Compound & Symmetry & Case & Method & Workfunction [eV] \\
\hline
Sc2Mg2PtAuZn2 (0 0 1) surface & P-4m2, #115 & ScMg termination above PtZn & r2SCAN meta-GGA & 3.28 \\
Ni3Pt (1 0 2) surface & P4/mmm, #123 & Ni3Pt termination above Ni3Pt & r2SCAN meta-GGA & 4.94 \\
Zr3Pd2PtIn3 (11-20) surface & P-62m, #189 & a half layer of In termination above In & r2SCAN meta-GGA & 4.20 \\
NbCoB2 (1 0 0) surface & Pnma, #62 & a half layer of Co termination above Nb, B, B, B, B, Nb, 2 Co and Nb & r2SCAN meta-GGA & 4.36 \\
Ti2AlN & R3m & (10-11) surface, ending in Ti over N & r2SCAN meta-GGA & 3.47 \\
LaAuSb2 (0 0 1) surface & P4/nmm, #129 & 2 Sb termination above La & r²SCAN+rVV10 & 5.20 \\
WMo5Al2 (0 0 1) surface & P-4m2, #115 & a half layer of Mo termination above Mo2Al & r2SCAN meta-GGA & 4.24 \\
Ba3Bi2O7 (0 0 1) surface & I4/mmm, #139 & O termination above Ba & r2SCAN meta-GGA & 2.41 \\
L10 VPt (1 0 0) surface & - & V termination above Pt & r2SCAN meta-GGA & 3.72 \\
tetragonal V5Si3 (1 1 0) surface & - & 2 V termination above Si & r2SCAN meta-GGA & 4.04 \\
Sc3Mg3Rh2 (11-20) surface & P-62m, #189 & Mg termination above 2 Sc & r2SCAN meta-GGA & 3.34 \\
Rh6GaAl5 (0 2 1) surface & Cmmm, #65 & Rh termination above Al, Rh, Al, Rh, Al, Rh, Al, Rh and Al & r2SCAN meta-GGA & 4.58 \\
TiRu3O8 & Immm & (110) surface, ending in half a plane of Ti over O & r2SCAN meta-GGA & 3.59 \\
ZrSb2 (1 1 0) surface & Pnnm, #58 & Sb termination above Sb and Zr & r2SCAN meta-GGA & 4.14 \\
NiPd5 & P4/mmm & (001) surface, ending in Pd over Ni & r2SCAN meta-GGA & 4.85 \\
SrHgPb & P63mc & (10-10) surface, ending in HgPb over HgPb & r2SCAN meta-GGA & 4.35 \\
L12 TiIr3 & Pm-3m & (110) surface, ending in 2 Ir over TiIr & r2SCAN meta-GGA & 4.68 \\
Ca7Ni4Sn13 (1 0 0) surface & P4/m, #83 & Ca termination above Ca and Sn & r2SCAN meta-GGA & 2.91 \\
Sr2Pd3Ge & R-3m & (01-12) surface, ending in PdGe over Sr & r2SCAN meta-GGA & 3.60 \\
LuPt2Si2 (0 0 1) surface & P4/nmm, #129 & Pt termination above 2 Si & r2SCAN meta-GGA & 4.80 \\
Sc3Fe2Si3 (0 0 1) surface & Cmcm, #63 & Sc termination above Fe & r2SCAN meta-GGA & 3.32 \\
U2Mo3Si4 (0 0 1) surface & P21/c, #14 & Mo termination above U & r2SCAN meta-GGA & 3.40 \\
Zr6MnGe2 (10-10) surface & P-62m, #189 & Zr termination above Ge & r2SCAN meta-GGA & 3.55 \\
Nb2GaC MAX phase (10-10) surface & P63/mmc, #194 & 2 C termination above Nb2Ga & r2SCAN meta-GGA & 5.02 \\
SmRh3C (1 0 0) surface & Pm-3m, #221 & SmRh termination above Rh2C & r2SCAN meta-GGA & 3.43 \\
Sc3InS (1 0 1) surface & Pnma, #62 & 2 Sc termination above S & r2SCAN meta-GGA & 3.36 \\
SrIrSi (0 0 1) surface & P4/nmm, #129 & Sr termination above Si & r²SCAN+rVV10 & 2.62 \\
ScVP & P4/nmm & (101) surface, ending in V over 2 P & r2SCAN meta-GGA & 3.42 \\
NiCu3 (0 0 1) surface & Pmmm, #47 & a half layer of Cu termination above Cu and Ni & r2SCAN meta-GGA & 4.34 \\
Y2PdSi3 (1 0 0) surface & Fmmm, #69 & 0.5 Y (out of 2 Y) termination above PdSi3 & r2SCAN meta-GGA & 2.46 \\
BaPdPtSn2 & P4/nmm & (001) surface, ending in half a plane of Ba over Sn & r2SCAN meta-GGA & 1.97 \\
MnIr6Al5 (0 0 1) surface & Cmmm, #65 & a half layer of MnAl2 termination above 3 Ir & r2SCAN meta-GGA & 4.08 \\